{"formula": "Σ = 3 (111) symmetric tilt boundary about [1-10] in bcc molybdenum decorated with interstitial oxygen", "case": "one O atom per 0.17 nm² of boundary, pulled along its normal at 0 K with the lateral lattice held, 30-site bicrystal 4.5 Å across at its narrowest with boundaries 14 Å apart", "xc": "DFT (r2SCAN)", "mean lateral stress (at the highest normal stress, tension positive) [GPa]": 13.2, "shear stress on the boundary plane (at the highest normal stress) [GPa]": 0.0}
{"formula": "beta-silicon nitride", "case": "H–vacancy defect pair (H_i–Va_N), charge -3, spin 1/2, on the N site with 3 Si at a mean 1.74 Å, about Cs symmetry, nucleus: H with 1 Si at 1.57 Å, part of the defect, 1.57 Å from the atom with the most spin", "xc": "DD-PBE0 on HSE06 geometries", "isotropic ¹H hyperfine coupling a [MHz]": -12.1, "axial ¹H hyperfine coupling b (A∥ = a + 2b) [MHz]": 3.36, "net spin on the atom (in its Voronoi cell) [electrons]": 0.015}
{"formula": "missing O atom near the interface of amorphous SiO2 with amorphous InGaZnO4", "case": "2.2 Å into the amorphous InGaZnO4 from interface 2, at a site bonded to 1 Ga + 2 Zn, Fermi level at the VBM of amorphous InGaZnO4, against O2 molecules", "xc": "HISS", "remark": "one site in one model; the defect moves or rebonds away from this site; not converged with the cell's size; an unsure charge correction; a lower structure may be missing; not checked against measurements", "formation energy (charge +2) [eV]": -2.60}
{"formula": "wurtzite GaN alloyed with Sc at 50% of the cation sites", "case": "stress-free, one quasi-random Ga24Sc24N48 cell, uniform polarization reversal through the layered hexagonal structure", "xc": "HSE06 on r2SCAN+rVV10 geometries", "remark": "not checked against measurements", "switching barrier [meV per formula unit]": 87.9}
{"formula": "amorphous Ta2O5 with 4.7 OH/nm²", "case": "reaction C4H9S* + H2O → BuSH + OH* at a full inhibitor layer of butanethiol (bound by BuSH + OH* → C4H9S* + H2O; 3.1 per nm²), 1.27 nm² cell", "xc": "HSE06-D3(BJ)//r2SCAN+rVV10", "remark": "r2SCAN+rVV10 missed its lab check on layers' densities and losses; one patch of a glass that a learned potential made; the slab has a lower form", "activation barrier (from the adsorbed state) [eV]": 0.69, "transition-state energy (relative to the separated reactants) [eV]": -0.09, "reaction energy (from the separated reactants to the adsorbed products) [eV]": -0.59, "reaction energy (from the separated reactants to the separated products) [eV]": 0.26, "desorption energy of the gaseous product [eV]": 0.84}
{"formula": "alpha-quartz silica", "case": "H–Al defect pair (H_i–Al_Si), charge +1, spin 1/2, about C1 symmetry, nucleus: O with 2 Si at 1.59 to 1.63 Å, 2.62 Å from the atom with the most spin", "xc": "PBEsol on HSE06 geometries", "remark": "HSE06, which gave the structure, may spread the hole too far", "isotropic ¹⁷O hyperfine coupling a [MHz]": -0.37, "axial ¹⁷O hyperfine coupling b (A∥ = a + 2b) [MHz]": -5.62, "quadrupole coupling eQVzz/h of ¹⁷O [MHz]": -4.88, "net spin on the atom (in its Voronoi cell) [electrons]": 0.033}
{"formula": "amorphous In-Ga-Zn oxide (In:Ga:Zn = 2:2:1)", "case": "O atom (bonded to 1 In and 2 Ga at 1.85 to 2.15 Å), defect-free, quenched sample 7", "xc": "DFT (r2SCAN)", "remark": "such values missed their lab check; a learned potential made the glass", "quadrupole coupling C_Q of ¹⁷O [MHz]": 5.19, "field-gradient asymmetry η": 0.84}
{"formula": "an isolated pair of neutral Nb and Lu atoms", "case": "lowest electronic state found, spin-unrestricted", "xc": "scalar-relativistic ωB97M-V", "remark": "unlike r2SCAN's", "net number of unpaired spins (1.4 Å apart)": 2, "net number of unpaired spins (1.5 Å apart)": 2, "net number of unpaired spins (1.6 Å apart)": 2, "net number of unpaired spins (1.8 Å apart)": 2}
{"formula": "bare Co(0001) surface", "case": "reaction EtOH → C2H5O* + H* (by C-H scission; EtOH = ethanol), 0.84 nm² cell", "xc": "r2SCAN+rVV10", "C-H distance at the transition state (a bond that the reaction breaks) [Å]": 1.58, "lower bound on the transition state's imaginary frequency [cm-1]": 956}
{"formula": "LiF (lithium fluoride)", "sg": "Fm-3m", "case": "cleavage fracture on (100) planes, cut between atomic planes 1.99 Å apart, with Li and F outermost on both sides", "xc": "PBEsol on rescaled r2SCAN geometries", "remark": "not checked against measurements", "relaxed work of separation (both faces together, in the 1×1 cell) [J/m²]": 0.717, "rigid work of separation (both faces together, unrelaxed) [J/m²]": 0.757, "peak traction (in rigid separation, estimated at r2SCAN's peak opening) [GPa]": 7.48}
{"formula": "Ta (tantalum)", "sg": "Im-3m", "case": "Cu diffusion via vacancies, on Ta's site, paired with a vacancy of Ta", "xc": "DFT (r2SCAN)", "Bader charge of Cu (at the transition state) [e]": -0.60, "magnetic moment of Cu (at the transition state) [μB]": 0.0, "relaxation volume (at the transition state) [Å³]": -11.5, "shortest Cu-Ta distance (at the transition state) [Å]": 2.73}
{"formula": "O3 adsorbed on OH-terminated amorphous HfO2 (6.7 OH nm⁻²)", "case": "coverage 0.84 per nm², intact", "xc": "r2SCAN+rVV10", "remark": "not checked against measurements; the gap nearly closes, so it's sensitive to the cell and method; one small patch, and a learned potential made the glass", "adsorption energy (negative if bound) [eV]": -0.91}